First-principles data

## wurtzite GaN with Zn on 8.33% of the cation sites and Si on 8.33% of the cation sites, (0001) film at 0% biaxial strain, one quasi-random Ga40Zn4Si4N48 cell, uniform polarization reversal through the layered hexagonal structure
r²SCAN+rVV10 results
remark: not checked against measurements
ferroelectric switching barrier: 553.8 meV per formula unit
reaction energy of polarization switching, E$_{final}$ − E$_{initial}$, without dopant rearrangement: 0.7 meV per formula unit
P$_{s}$ along c (ΔP/2): 135.7 μC/cm²

## α-hydrogen elimination Ru(C2H5)Cp(CO)2* → Ru(CH3CH)Cp(CO)2* + H* over Ru(0001) precovered with 7.5 CO per nm², periodic surface cell of 1.59 square nanometres
rev-vdW-DF2 results
carbon-hydrogen distance in the activated complex (bond being broken): 1.38 angstrom
ν$_{imag}$ of the transition state (magnitude, slab frozen): 255 cm-1
net adsorbate charge at the transition state from Bader analysis: -0.38 e
zero-point energy contribution to the forward activation barrier: -0.13 eV

## six-coordinate site of α-AlF$_{3}$(01$\bar{1}$2), reaction Al* + 3 F* + 2 Ga(NMe2)3(g) → Al vacancy + AlF(NMe2)2(g) + 2 GaF(NMe2)2(g) at a top Al atom (originally bonded to 6 F), in-plane supercell area: 1.92 nm2
HSE06-D3(BJ)//r²SCAN+rVV10 results
remark: r2SCAN+rVV10 missed its lab check on which materials etch
energy change of the overall reaction per etched atom: 5.82 eV

## Ag 6-mer on clean Ge(100) reconstructed p(2×2) with buckled dimers, lowest-energy geometry found, no chemical reaction with the support
rev-vdW-DF2 results
remark: the same calculation in r2SCAN+rVV10 missed its lab check; may include a change of the surface itself
energy released per atom when isolated adatoms aggregate into the cluster (positive if exothermic): 0.25 eV

## O_i near the SiO$_{2}$/4H-SiC(0001) and (000-1) interfaces (structure model 3), 2.8 Å past interface 1 into amorphous SiO$_{2}$ on the 4H-SiC(0001) Si face, bonds to 2 Si when charged 0, to 2 Si when charged -2
hybrid DFT (HSE06) results
remark: one site in one model; shallow levels aren't counted; the defect moves or rebonds away from this site
equilibrium defect charge at E$_{F}$ − E$_{V}$ = 0, referenced to the 4H-SiC valence band: 0.00 e
q at E$_{F}$ = E$_{CBM}$ (4H-SiC): -2 e

## the reaction Al(MeCp)Cl* → AlCl* + (MeCp)* on Al-terminated D023-ZrAl3(110)
harmonic transition-state theory on RPBE//rev-vdW-DF2 results
200 °C forward rate constant, log10(k/s⁻¹): 8.0
300 °C forward rate constant, log10(k/s⁻¹): 8.8
400 °C forward rate constant, log10(k/s⁻¹): 9.4
log10 of the reverse rate coefficient in s⁻¹ per surface site at 300 °C, for unit coverages of the reacting species: 8.4

## gaseous Hf(NMe2)3(OAc), name: (acetato)tris(dimethylamido)hafnium
ωB97X-D3(BJ) results
ZPE: 8.101 eV

## monoclinic ZrO2 (P21/c), La on Zr's site next to a vacancy of O, charge 0, spin 1/2, on the O site with 3 Zr at a mean 2.09 Å, about C1 symmetry, nucleus: Zr with 6 O at 2.03 to 2.28 Å, with the most spin
DD-PBE0 on HSE06 geometries results
spin density integrated over the atom's Voronoi cell: 0.248 electrons

## RhAl (Pm-3m), free-standing 5.05 nm thick (110) film, 24 atomic layers, 300 K, current along [001]
PBEsol on rescaled r²SCAN geometries results
remark: not checked against measurements
ballistic conductance divided by width (G$_{b}$/W): 31.5 G₀/nm
ballistic conductance per unit cross-sectional area: 0.484 ×10¹⁵ S/m²
ballistic conductance per unit area relative to bulk: 1.00
conductivity normalised by its bulk value at the same constant τ: 0.874

## the gas-phase oxidative addition Ni(CO)3 + H2S → NiH(SH)(CO)3
transition-state theory with Eckart tunneling on CCSD(T)//ωB97X-D3(BJ) results
remark: the same calculation in ωB97M-V missed its lab check on rates; a large T1 diagnostic; may be far slower at low pressure; its basis overbinds saddles with such heavy atoms, so the barrier is probably too low
log₁₀ of the second-order rate constant (cm³ molecule⁻¹ s⁻¹) in the infinite-pressure limit at 100 °C: -24.7
log₁₀ of the second-order rate constant (cm³ molecule⁻¹ s⁻¹) in the infinite-pressure limit at 200 °C: -22.2
log₁₀ of the second-order rate constant (cm³ molecule⁻¹ s⁻¹) in the infinite-pressure limit at 300 °C: -20.6
log₁₀ of the second-order rate constant (cm³ molecule⁻¹ s⁻¹) in the infinite-pressure limit at 400 °C: -19.4

## intermediate of the gas-phase abstraction Ta(CH3)3Cl2 + SiCl3 → Ta(CH3)3Cl + SiCl4, doublet, with both the old and the new bonds, off the path
PW6B95-D3(BJ)//ωB97X-D3(BJ) results
remark: not checked against measurements; strong spin-orbit coupling is left out
H(298 K) − ΣH(free reactants, 298 K): -26.4 kJ/mol

## HfO$_{2}$:Ce (Pca2₁, Ce on 12.5% of cation sites), Hf$_{28}$Ce$_{4}$O$_{64}$ SQS (one configuration), (111) film strained biaxially by +2%, collective polarization reversal, o-t-o path
DFT-LDA results
remark: not checked against measurements
ferroelectric switching barrier: 38.6 meV per formula unit
reaction energy of polarization switching, E$_{final}$ − E$_{initial}$, without dopant rearrangement: -2.8 meV per formula unit
P$_{s}$ along c (ΔP/2): 46.2 μC/cm²